Calculated properties

compound; space group; case; theory; remark; result
ordered Hf0.5Zr0.5O2; Pc; tantalum replacing hafnium complexed with silicon replacing hafnium, polar orthorhombic phase, Hf and Zr in alternate (001) planes, charge 0, spin 1/2, about C1 symmetry, nucleus: Si with 4 O at 1.64 to 1.69 Å, part of the defect, 4.16 Å from the atom with the most spin; HSE06; this charge is never the stable one; N↑ − N↓ in the atom's Voronoi cell 0.000 electrons
amorphous InGaZnO_x (In/Ga/Zn molar ratio 2/1/3); -; "Zn atom (neighbours O at 1.88, 1.89 and 1.91 Å; nearest metal Ga at 3.20 Å; 2.55 Å from the defect) at an O vacancy (charge +2; the missing O was bonded to 1 Ga and 3 Zn; nearest metals Zn at 2.3 Å, Zn at 2.4 Å, Zn at 2.6 Å, Ga at 3.0 Å and Zn at 3.4 Å)"; HSE06 ΔSCF on r2SCAN geometries; "not checked against measurements; a learned potential made the glass; without the cell's charged background, about 0.2 eV higher per unit of positive charge"; ΔBE(Zn 2p) relative to the Zn mean in the defect-free film 0.85 eV